RuTiGe(1 0 1) (Ima2), terminated by TiGe2 over Ti | r²SCAN | work function 4.4 eV